Within r2SCAN+U+rVV10, Cs2CdCrCl6 (space group I4/mmm) is found to have a density-of-states mass of conduction electrons of 0.67 m_e, a conduction-band effective DOS at 300 K of 1.4e+19 per cm³, an energy offset of the next same-spin conduction band of 2.88 eV, an exchange splitting between the conduction band minima of the two spin channels of 1.20 eV, an effective mass of holes of 1.5 m_e and an effective hole mass for density of states calculations of 1.0 m_e. Within r2SCAN+U, zinc manganese chromium fluoride (ZnMnCr₂F₈) (space group C2/m, No. 12) is found to have a distance to the convex hull of 45 meV atom⁻¹ and a D_calc of 4.13 g/cm3. indium tantalum oxide (InTaO₄) (space group Pbcn, No. 60) was studied in r2SCAN, where its electron effective mass m* equals 1.20 m_e. Within r2SCAN+rVV10, CoGeTe₃ (space group R3̄, No. 148) is found to have a Te 5s-band center vs. VBM (occupied states) of -11.43 eV, a Te 5p electron count per atom (filled states) of 4.2 and a Te 5p-band center vs. VBM (occupied states) of -3.18 eV. Within HSE06, manganese chromium oxide (Mn₁₃Cr₃O₃₂) (space group C2/m, No. 12) is found to have a max. abs. magnetic moment per Mn atom (within atomic spheres) of 2.70 μB and a max. abs. magnetic moment per Cr atom (within atomic spheres) of 1.77 μB. Within HSE06, Sr₂GeO₄ (space group Pnma, No. 62) is found to have a calculated band-gap energy of 5.55 eV. the Hf-Pt-Zn compound Hf₂Pt₃Zn₂ (space group C2/m, No. 12) was studied in r2SCAN, where its ratio of absorption cross-section to particle volume for a small sphere suspended in water at wavelengths of 400 to 700 nm equals 18 μm²/μm³ and its ratio of absorption cross-section to particle volume for a small sphere suspended in water at wavelengths of 700 to 1350 nm equals 5.2 μm²/μm³. Within r2SCAN, the Ca-Au-Al compound CaAu₂Al₅ (space group Immm, No. 71) is found to have an elastic constant C44 of 49.5 GPa, an elastic constant C55 of 44.0 GPa and an elastic constant C66 of 48.9 GPa.